Simulation summary

With PBE+U, we obtain for Na2Li4V2O7 in C2 a calculated lowest unoccupied minus highest occupied band energy on the Brillouin-zone sampling grid (can exceed the band gap, 0 if smaller than 0.1 eV) of 1.80 eV.
With TPSS, we obtain for an isolated sheet of ZnIn2S4 (uniaxial strain of -1.5% parallel to the shortest primitive vector) (remark: doubtful) a vacuum work function of 6.46 eV.
Calculations on K4OI2 in I4/mmm (-2% biaxial strain in the (100) plane) with DFT (PBE) (remark: doubtful: the differences between the cells may be largely numerical noise or rounding) yield an effective mass of electrons of 0.34 mₑ.
Calculations on ordered Si0.5Sn0.5 in R-3m with SCAN (remark: doubtful: it includes the strain energy of another functional's geometry) yield an E_form of 0.26 eV per atom.
With DFT-LDA, we obtain for ScGa5N6 in P3m1 a volume of 11.5 Å³ per atom.
Calculations on B1 LaTe with DFT (PBE) (remark: without LO-TO splitting) yield an ω_max(Γ) of 146 cm^-1.
With PET-OMat-S (machine-learned potential), we obtain for WGeSi in I4mm (-1% biaxial strain parallel to (001)) an E(ε) − E(0) of 3.810 meV/atom and a mean in-plane stress (negative in compression) of -4.389 GPa.
With LAK, we obtain for V2Se5 in Pmmn (remark: doubtful: it includes the strain energy of another functional's geometry) an E_form of -0.26 eV per atom.